Computed values

When a bilayer of GaSe-type Ga2SSe (S-Ga-Ga-Se from the bottom) on GaSe-type Ga2SSe (Se-Ga-Ga-S from the bottom) midway between AbbA BccB and AbbA CaaC stacking (site order: bottom to top, uppercase = anion) is calculated with DFT-LDA (remark: not checked against measurements), the energy relative to AbbA BccB stacking is 15.75 meV per unit cell and the interlayer spacing between the facing atomic planes is 3.123 Å. We ran HSE06-D3(BJ) on r2SCAN+rVV10 geometries on a bilayer of GaSe-type Ga2SeTe (Te-Ga-Ga-Se from the bottom) on GaSe-type Ga2SeTe (Se-Ga-Ga-Te from the bottom) in AbbA AbbA stacking (site order: bottom to top, uppercase = anion) (remark: not checked against measurements; sensitive to the layer spacing, which this method didn't relax) and found that its energy relative to AbbA BccB stacking is 135.59 meV per unit cell.